compound & space group & functional & result \\
\hline
KNbO₂ & P6₃/mmc, #194 & r2SCANh & ion-clamped dielectric constant 7.71; frequency of the softest optical mode at the Brillouin-zone center 72 cm-1; highest zone-centre phonon wavenumber with the longitudinal-optical (LO) correction 694 cm-1 \\
Br₃Cl₁₆LiRb₄Sn₈Te & P1, #1 & HSEsol & ion-clamped dielectric constant 3.91; frequency of the softest optical mode at the Brillouin-zone center 20 cm-1; highest zone-centre phonon wavenumber with the longitudinal-optical (LO) correction 397 cm-1 \\
CsRb2Hf3Ge3TaO16 & Cm & r2SCANh & ion-clamped dielectric constant 2.48; frequency of the softest optical mode at the Brillouin-zone center 13 cm-1; highest zone-centre phonon wavenumber with the longitudinal-optical (LO) correction 896 cm-1 \\
Ac₂BeO₄ & P2₁/c, #14 & r2SCAN & ion-clamped dielectric constant 4.30; frequency of the softest optical mode at the Brillouin-zone center 52 cm-1; highest zone-centre phonon wavenumber with the longitudinal-optical (LO) correction 845 cm-1; average polar-mode frequency ⟨ω⟩ 91 cm-1 \\
BiNa₂S₄Sb & P2₁/m, #11 & r2SCAN & ion-clamped dielectric constant 7.58; frequency of the softest optical mode at the Brillouin-zone center 6 cm-1; highest zone-centre phonon wavenumber with the longitudinal-optical (LO) correction 311 cm-1; average polar-mode frequency ⟨ω⟩ 6 cm-1 \\
MgSb2Se2S2 & P63mc & r2SCAN & ion-clamped dielectric constant 11.58 \\
K2Li4Lu4O9 & C2/m & HSE06 & ion-clamped dielectric constant 3.24; frequency of the softest optical mode at the Brillouin-zone center 43 cm-1; highest zone-centre phonon wavenumber with the longitudinal-optical (LO) correction 717 cm-1 \\
BaO₁₃Ti₄Zr₂ & C2/m, #12 & r2SCANh & ion-clamped dielectric constant 4.39; frequency of the softest optical mode at the Brillouin-zone center -146 cm-1; highest zone-centre phonon wavenumber with the longitudinal-optical (LO) correction 1043 cm-1 \\
B₂LuO₆Y & R3̄, #148 & r2SCAN0 & ion-clamped dielectric constant 2.99; frequency of the softest optical mode at the Brillouin-zone center 115 cm-1; highest zone-centre phonon wavenumber with the longitudinal-optical (LO) correction 1420 cm-1 \\
Al₂Ga₄P₄S₃ & Imm2, #44 & r2SCANh & ion-clamped dielectric constant 6.62; frequency of the softest optical mode at the Brillouin-zone center 60 cm-1; highest zone-centre phonon wavenumber with the longitudinal-optical (LO) correction 559 cm-1 \\
CuO₈Ta₃ & Ibam, #72 & r2SCANh & ion-clamped dielectric constant 5.48; frequency of the softest optical mode at the Brillouin-zone center 54 cm-1; highest zone-centre phonon wavenumber with the longitudinal-optical (LO) correction 873 cm-1 \\
GdO₆SrTiV & P2₁, #4 & HSE06, on the structure from r2SCAN+U & ion-clamped dielectric constant 5.04 \\
GaO₄V & P2/c, #13 & HSEsol & ion-clamped dielectric constant 2.99; frequency of the softest optical mode at the Brillouin-zone center 43 cm-1; highest zone-centre phonon wavenumber with the longitudinal-optical (LO) correction 1066 cm-1 \\
Ac₂O₄Sr & I4̄2d, #122 & r2SCAN & ion-clamped dielectric constant 4.31; frequency of the softest optical mode at the Brillouin-zone center 57 cm-1; highest zone-centre phonon wavenumber with the longitudinal-optical (LO) correction 490 cm-1; average polar-mode frequency ⟨ω⟩ 150 cm-1 \\
LaAgTi2O6 & R32 & r2SCANh & ion-clamped dielectric constant 6.03; frequency of the softest optical mode at the Brillouin-zone center -104 cm-1; highest zone-centre phonon wavenumber with the longitudinal-optical (LO) correction 834 cm-1 \\
AlO₄Ta & Cmmm, #65 & r2SCAN & ion-clamped dielectric constant 4.27; frequency of the softest optical mode at the Brillouin-zone center 101 cm-1; highest zone-centre phonon wavenumber with the longitudinal-optical (LO) correction 859 cm-1; frequency of the softest polar mode 101 cm-1; static birefringence Δn(0) 5.61 \\